According to r2SCAN molecular dynamics, the recoil ejection of Br from the surface of H/Si(100)-(2×1) (1 H per dimer atom, then H → Br at 0.8 nm⁻²) (one trajectory with 4.922 eV imparted along the outward normal to the topmost atom, Br, held to the surface by 1 Br-Si bond, 1.18 nm² surface cell at 0 K) has an atomic-sphere-projected spin magnetic moment of the bromine at 16.19 fs into the trajectory of 0.00 μ_B, an atomic-sphere-projected spin magnetic moment of the bromine at 33.79 fs into the trajectory of 0.00 μ_B, an atomic-sphere-projected spin magnetic moment of the bromine at 53.59 fs into the trajectory of 0.00 μ_B, an atomic-sphere-projected spin magnetic moment of the bromine at 77.79 fs into the trajectory of 0.00 μ_B and an atomic-sphere-projected spin magnetic moment of the bromine at 110.79 fs into the trajectory of 0.41 μ_B.